Q: What does r2SCAN ΔSCF give for a Ga atom (with a share of the trapped electrons; neighbours O at 1.84, 1.89 and 1.96 Å; nearest metal Zn at 2.52 Å; 1.59 Å from the defect) at an O vacancy holding one H (charge -1; as H on metal; the missing O was bonded to 1 Ga and 2 Zn; nearest metals Zn at 1.4 Å, Ga at 1.6 Å, Zn at 2.3 Å, Zn at 3.2 Å and Zn at 3.3 Å) in amorphous oxide of Ga and Zn in the atomic ratio 1:2 (remark: not checked against measurements; a learned potential made the glass; metals trap two of the electrons, and in HSE06 such forms are almost never as stable as charge +1; without the cell's charged background, about 0.2 eV higher per unit of positive charge)?
A: The E_B(Ga 2p) − ⟨E_B(Ga 2p, defect-free film)⟩ is -1.00 eV.

Task: estimate the HSE06 ΔSCF on r2SCAN geometries result for a Ga atom (with a share of the trapped electrons; neighbours O at 1.83, 1.84 and 1.92 Å; nearest metal In at 2.54 Å; 3.7 Å from the defect) at interstitial H (charge -1; as a hydroxyl; nearest metals Ga at 2.4 Å, Ga at 2.4 Å, Ga at 2.5 Å, In at 2.6 Å and Ga at 3.1 Å) in amorphous In-Ga oxide (In:Ga = 1:2) (remark: not checked against measurements; a learned potential made the glass; metals trap two of the electrons, and in HSE06 such forms are almost never as stable as charge +1; includes a lasting rearrangement of the glass; without the cell's charged background, about 0.2 eV higher per unit of positive charge).
Answer: E_B(Ga 2p) − ⟨E_B(Ga 2p, defect-free film)⟩ -0.65 eV

Q: What does r2SCAN ΔSCF give for a Ga atom (with a share of the trapped electrons; neighbours O at 1.87, 1.87 and 1.88 Å; nearest metal Ga at 2.44 Å; 1.56 Å from the defect) at an O vacancy (charge 0; the missing O was bonded to 2 Ga and 1 Zn; nearest metals Ga at 1.6 Å, Ga at 1.7 Å, Zn at 2.7 Å, Ga at 3.4 Å and Zn at 3.5 Å) in amorphous InGaZnO_x (In/Ga/Zn molar ratio 2/3/1) (remark: not checked against measurements; a learned potential made the glass)?
A: The E_B(Ga 2p) − ⟨E_B(Ga 2p, defect-free film)⟩ is -0.21 eV.

Q: What does r2SCAN ΔSCF give for a Ga atom (with a share of the trapped electrons; neighbours O at 1.85, 1.90 and 1.93 Å; nearest metal Ga at 2.48 Å; 1.8 Å from the defect) at an O vacancy (charge 0; the missing O was bonded to 1 In and 2 Ga; nearest metals Ga at 1.5 Å, Ga at 1.8 Å, In at 2.9 Å, In at 2.9 Å and Zn at 3.2 Å) in amorphous InGaZnO_x (In/Ga/Zn molar ratio 1/2/1) (remark: not checked against measurements; a learned potential made the glass)?
A: The E_B(Ga 2p) − ⟨E_B(Ga 2p, defect-free film)⟩ is -0.45 eV.

Task: estimate the PBEsol ΔSCF on r2SCAN geometries result for an interstitial Ti atom in wurtzite gallium mononitride (P6_3mc) (charge +4, atom: Ga with 4 N at 1.83 to 2.25 Å, 1 Ti at 2.58 Å and 1 Ga at 2.64 Å, 2.6 Å from the defect) (remark: such values missed their lab check, which had only other elements).
Answer: Ga 2p BE shift vs. pristine crystal 2.26 eV

Q: What does HSE06 ΔSCF on r2SCAN geometries give for the Si-S pair (Si_As–S_As) in zinc blende gallium monoarsenide (F-43m) (charge 0, atom: Ga with 1 Si at 2.37 Å, 2 As at 2.46 Å and 1 S at 2.54 Å, 2.4 Å from the defect) (remark: such values missed their lab check, which had only other elements; one k-point can split like atoms by about 0.3 eV)?
A: The Ga 2p BE shift vs. pristine crystal is 0.03 eV.

Q: What does HSE06 ΔSCF on r2SCAN geometries give for a Ga atom (with a share of the trapped electrons; neighbours O at 1.86, 1.87 and 1.87 Å; nearest metal Zn at 2.61 Å; 1.63 Å from the defect) at an O vacancy (charge 0; the missing O was bonded to 1 Ga and 3 Zn; nearest metals Ga at 1.6 Å, Zn at 1.7 Å, Zn at 1.8 Å, Zn at 2.7 Å and Zn at 3.0 Å) in amorphous In-Ga-Zn oxide (In:Ga:Zn = 1:3:6) (remark: not checked against measurements; a learned potential made the glass)?
A: The E_B(Ga 2p) − ⟨E_B(Ga 2p, defect-free film)⟩ is -0.69 eV.

Q: What does r2SCAN ΔSCF give for a Ga atom (with a share of the trapped electrons; neighbours O at 1.90, 1.91 and 1.96 Å; nearest metal Zn at 2.43 Å; 1.75 Å from the defect) at an O vacancy with one H 3.9 Å away (charge -1; as H on metal; the missing O was bonded to 2 Ga and 1 Zn; the metals nearest to the vacant site are Zn at 1.2 Å, Ga at 1.8 Å, Ga at 2.2 Å, Zn at 3.1 Å and Zn at 3.6 Å) in amorphous InGaZnO_x (In/Ga/Zn molar ratio 1/3/2) (remark: not checked against measurements; a learned potential made the glass; metals trap two of the electrons, and in HSE06 such forms are almost never as stable as charge +1; includes a lasting rearrangement of the glass; without the cell's charged background, about 0.2 eV higher per unit of positive charge)?
A: The E_B(Ga 2p) − ⟨E_B(Ga 2p, defect-free film)⟩ is -0.45 eV.

Task: estimate the LAK ΔSCF on r2SCAN geometries result for a Ga atom (neighbours O at 1.84, 1.85 and 1.86 Å; H at 1.62 Å; nearest metal Zn at 3.01 Å; 1.62 Å from the defect) at an O vacancy holding one H (charge +1; as H on metal; the missing O was bonded to 2 Ga and 1 Zn; nearest metals Ga at 1.7 Å, Zn at 2.0 Å, Ga at 2.9 Å, Zn at 3.1 Å and Ga at 3.4 Å) in amorphous oxide of Ga and Zn in the atomic ratio 1:5 (remark: not checked against measurements; a learned potential made the glass; without the cell's charged background, about 0.2 eV higher per unit of positive charge).
Answer: E_B(Ga 2p) − ⟨E_B(Ga 2p, defect-free film)⟩ 0.44 eV

Task: estimate the HSE06 ΔSCF on r2SCAN geometries result for the Ga-Mg pair (Ga_i–Mg_Ga) in β-gallium sesquioxide (charge 0, on the Ga site with 6 O at 1.94 to 2.08 Å, atom: Ga with 3 O at 1.79 to 1.94 Å, 1 Ga at 2.22 Å and 1 Mg at 2.56 Å, part of the defect) (remark: such values missed their lab check, which had only other elements).
Answer: Ga 2p core-level binding energy shift relative to the average over Ga sites in the perfect crystal -0.73 eV

Q: What does LAK ΔSCF on r2SCAN geometries give for a Ga atom (neighbours O at 1.85, 1.85 and 1.85 Å; H at 1.59 Å; nearest metal Ga at 2.96 Å; 1.59 Å from the defect) at interstitial H (charge -1; as H on metal; nearest metals Ga at 1.6 Å, In at 2.3 Å, Ga at 3.0 Å, In at 3.1 Å and Ga at 3.2 Å) in amorphous oxide of In and Ga in the atomic ratio 1:5 (remark: not checked against measurements; a learned potential made the glass; usually not the lowest form at this charge; without the cell's charged background, about 0.2 eV higher per unit of positive charge)?
A: The E_B(Ga 2p) − ⟨E_B(Ga 2p, defect-free film)⟩ is -0.23 eV.

Q: What does HSE06 ΔSCF on r2SCAN geometries give for a Ga atom (neighbours O at 1.83, 1.83, 1.90 and 1.92 Å; nearest metal In at 3.22 Å; 2.23 Å from the defect) at interstitial H (charge +1; as a hydroxyl; nearest metals Ga at 2.2 Å, Ga at 2.5 Å, In at 2.7 Å, In at 2.8 Å and Ga at 2.8 Å) in amorphous oxide of In and Ga in the atomic ratio 2:1 (remark: not checked against measurements; a learned potential made the glass; without the cell's charged background, about 0.2 eV higher per unit of positive charge)?
A: The E_B(Ga 2p) − ⟨E_B(Ga 2p, defect-free film)⟩ is 0.27 eV.

Q: What does HSE06 ΔSCF on r2SCAN geometries give for a Ga atom (neighbours O at 1.84, 1.85 and 1.87 Å; H at 1.64 Å; nearest metal Zn at 2.98 Å; 1.64 Å from the defect) at an O vacancy holding one H (charge +1; as H on metal; the missing O was bonded to 1 In, 1 Ga and 2 Zn; nearest metals Ga at 1.8 Å, Zn at 2.0 Å, In at 2.5 Å, Zn at 2.6 Å and Ga at 3.2 Å) in amorphous InGaZnO_x (In/Ga/Zn molar ratio 1/1/4) (remark: not checked against measurements; a learned potential made the glass; without the cell's charged background, about 0.2 eV higher per unit of positive charge)?
A: The E_B(Ga 2p) − ⟨E_B(Ga 2p, defect-free film)⟩ is 0.41 eV.

Q: What does r2SCAN ΔSCF give for a Ga atom (with a share of the trapped electrons; neighbours O at 1.86, 1.90 and 1.91 Å; nearest metal Ga at 2.61 Å; 3.68 Å from the defect) at interstitial H (charge -1; as a hydroxyl; nearest metals Ga at 2.4 Å, Ga at 2.6 Å, Zn at 2.7 Å, Ga at 3.0 Å and Ga at 3.2 Å) in amorphous oxide of Ga and Zn in the atomic ratio 5:1 (remark: not checked against measurements; a learned potential made the glass; metals trap two of the electrons; includes a lasting rearrangement of the glass; without the cell's charged background, about 0.2 eV higher per unit of positive charge)?
A: The E_B(Ga 2p) − ⟨E_B(Ga 2p, defect-free film)⟩ is -0.41 eV.

Task: estimate the r2SCAN ΔSCF on HSE06 geometries result for a Ga atom (bonded to 1 H at 1.68 Å and 3 N at 1.91 to 1.93 Å; bonded to the added H; 0.9 Å into the GaN from the interface at the Ga face (0001) of GaN) at an N vacancy with added H (charge 0; 0.9 Å into the GaN from the interface at the Ga face (0001) of GaN) in a stack of commensurately strained Al0.25Ga0.75N on (0001) GaN (remark: atoms' shifts narrowly missed their lab check; one small model of the interface; the alloy is an ordered stand-in).
Answer: ΔE_B(Ga 2p) with respect to the mean E_B inside the GaN without the defect 0.38 eV

Task: estimate the r2SCAN ΔSCF on HSE06 geometries result for a Ga atom (bonded to 3 N at 2.00 to 2.01 Å; 0.0 Å from the defect's centre; 0.7 Å into the GaN from the interface) at a Ga dangling bond (backed by three N) (charge 0; spin moment 1 μB; 0.7 Å into the GaN from the interface) in a stack of SiO2 on GaN(1-100) (remark: atoms' shifts narrowly missed their lab check; one small model of the interface; the mean of any spin-split line).
Answer: ΔE_B(Ga 2p) with respect to the mean E_B inside the GaN without the defect -0.20 eV

Q: What does HSE06 ΔSCF on r2SCAN geometries give for a Ga atom (with a share of the trapped electrons; neighbours O at 1.85, 1.89 and 2.02 Å; nearest metal In at 2.63 Å; 1.53 Å from the defect) at an O vacancy (charge 0; the missing O was bonded to 1 In and 2 Ga; nearest metals Ga at 1.5 Å, In at 1.9 Å, Ga at 2.2 Å, Ga at 3.4 Å and Ga at 3.5 Å) in amorphous InGaZnO_x (In/Ga/Zn molar ratio 3/2/1) (remark: not checked against measurements; a learned potential made the glass)?
A: The E_B(Ga 2p) − ⟨E_B(Ga 2p, defect-free film)⟩ is -0.64 eV.

Task: estimate the LAK ΔSCF on r2SCAN geometries result for a Ga atom (neighbours O at 1.86, 1.87, 1.90 and 1.99 Å; nearest metal Zn at 3.14 Å) in amorphous InGaZnO_x (In/Ga/Zn molar ratio 3/1/1) (quenched structure 8, no defects) (remark: not checked against measurements; a learned potential made the glass).
Answer: E_B(Ga 2p) − ⟨E_B(Ga 2p, defect-free film)⟩ 0.02 eV

Q: What does HSE06 ΔSCF on r2SCAN geometries give for a Ga atom (with a share of the trapped electrons; neighbours O at 1.85, 1.90 and 1.92 Å; nearest metal Zn at 2.57 Å; 1.43 Å from the defect) at an O vacancy (charge 0; the missing O was bonded to 1 Ga and 3 Zn; nearest metals Ga at 1.4 Å, Zn at 1.7 Å, Zn at 1.7 Å, Zn at 2.3 Å and Zn at 3.3 Å) in amorphous InGaZnO_x (In/Ga/Zn molar ratio 1/1/2) (remark: not checked against measurements; a learned potential made the glass)?
A: The E_B(Ga 2p) − ⟨E_B(Ga 2p, defect-free film)⟩ is -0.40 eV.

Task: estimate the HSE06 ΔSCF on r2SCAN geometries result for a Ga atom (with a share of the trapped electrons; neighbours O at 1.86, 1.87 and 2.00 Å; nearest metal Ga at 2.47 Å; 1.52 Å from the defect) at an O vacancy (charge 0; the missing O was bonded to 3 Ga; nearest metals Ga at 1.5 Å, Ga at 1.7 Å, Ga at 2.5 Å, Ga at 3.3 Å and Ga at 3.5 Å) in amorphous InGaZnO_x (In/Ga/Zn molar ratio 1/4/1) (remark: not checked against measurements; a learned potential made the glass).
Answer: E_B(Ga 2p) − ⟨E_B(Ga 2p, defect-free film)⟩ -0.45 eV

Task: estimate the r2SCAN ΔSCF result for a Ga atom (neighbours O at 1.80, 1.85 and 1.87 Å; H at 1.57 Å; nearest metal Zn at 3.00 Å; 1.57 Å from the defect) at an O vacancy holding two H (charge 0; as two H on metals; the missing O was bonded to 2 Ga and 1 Zn; nearest metals Ga at 1.7 Å, Ga at 2.0 Å, Zn at 2.4 Å, Zn at 3.0 Å and Zn at 3.3 Å) in amorphous oxide of Ga and Zn in the atomic ratio 1:1 (remark: not checked against measurements; a learned potential made the glass).
Answer: E_B(Ga 2p) − ⟨E_B(Ga 2p, defect-free film)⟩ -0.59 eV

Q: What does LAK ΔSCF on r2SCAN geometries give for a Ga atom (with a share of the trapped electrons; neighbours O at 1.85, 1.87 and 1.96 Å; nearest metal In at 2.70 Å; 1.87 Å from the defect) at an O vacancy holding one H (charge -1; as H on metal; the missing O was bonded to 3 In and 1 Ga; nearest metals In at 1.8 Å, Ga at 1.9 Å, In at 2.4 Å, In at 2.8 Å and In at 3.4 Å) in amorphous InGaZnO_x (In/Ga/Zn molar ratio 10/1/1) (remark: not checked against measurements; a learned potential made the glass; it may ionize in a larger cell; metals trap two of the electrons, and in HSE06 such forms are almost never as stable as charge +1; without the cell's charged background, about 0.2 eV higher per unit of positive charge)?
A: The E_B(Ga 2p) − ⟨E_B(Ga 2p, defect-free film)⟩ is -0.58 eV.

Q: What does HSE06 ΔSCF give for a Ga atom (bonded to 4 O at 1.80 to 1.89 Å; 1.2 Å from the defect's centre; 0.8 Å into the amorphous InGaZnO4 from the interface) at an O vacancy with added 2 H (charge +4; 1.9 Å into the amorphous InGaZnO4 from the interface) in a stack of amorphous Al2O3 on an amorphous InGaZnO4 substrate (remark: atoms' shifts narrowly missed their lab check; one small model of the interface; includes a wider rearrangement of the stack; atoms move off their sites; the passivant doesn't stay bonded at the defect)?
A: The Ga 2p CLS vs. the same atom with the defect absent is 2.06 eV.

Task: estimate the HSE06 ΔSCF on r2SCAN geometries result for a Ga atom (with a share of the trapped electrons; neighbours O at 1.81, 1.86 and 1.89 Å; nearest metal In at 2.66 Å; 2.52 Å from the defect) at an O vacancy holding one H (charge -1; as H on metal; the missing O was bonded to 1 In, 1 Ga and 1 Zn; nearest metals Zn at 1.5 Å, In at 2.1 Å, Ga at 2.5 Å, Zn at 3.3 Å and Zn at 3.4 Å) in amorphous InGaZnO_x (In/Ga/Zn molar ratio 5/1/3) (remark: not checked against measurements; a learned potential made the glass; it may ionize in a larger cell; metals trap two of the electrons, and in HSE06 such forms are almost never as stable as charge +1; without the cell's charged background, about 0.2 eV higher per unit of positive charge).
Answer: E_B(Ga 2p) − ⟨E_B(Ga 2p, defect-free film)⟩ -0.78 eV

Q: What does HSE06 ΔSCF on r2SCAN geometries give for a Ga atom (neighbours O at 1.85, 1.88, 1.89 and 1.89 Å; nearest metal Ga at 2.98 Å) in amorphous oxide of Ga and Zn in the atomic ratio 2:1 (quenched structure 6, no defects) (remark: not checked against measurements; a learned potential made the glass)?
A: The E_B(Ga 2p) − ⟨E_B(Ga 2p, defect-free film)⟩ is 0.15 eV.